Simulation summary

1. trigonal Ba<sub>3</sub>ZrTi<sub>2</sub>O<sub>9</sub> in P-3m1: r²SCAN volume 13.4 Å³/atom
2. triclinic Zr<sub>7</sub>N<sub>4</sub>O<sub>8</sub> in P-1: GGA-PBE calculated band gap 2.72 eV
3. BaSrHfTiO6 in Cm: r²SCAN mean electron mass 0.69 m_e
4. hexagonal HfZrN<sub>2</sub> in P-6m2: r²SCAN volume 11.8 Å³/atom
5. trigonal Pb<sub>3</sub>GeSn<sub>2</sub> in P3m1: PET-OMat-S (machine-learned potential) volume 37.8 Å³/atom
6. Sc2RuBiO6 in R3, +0.75% biaxial strain in the (0001) plane: GGA-PBEsol calculated band gap 0.00 eV
7. scheelite HfGeO<sub>4</sub>, at 20 GPa: GGA-PBEsol (remark: doubtful) hole mass (harmonic mean over directions) 3.254 m_e
8. tetragonal AlNbO<sub>4</sub> in P-4m2: SevenNet-0 (machine-learned potential) (remark: without LO-TO splitting) top optical phonon 700 cm-1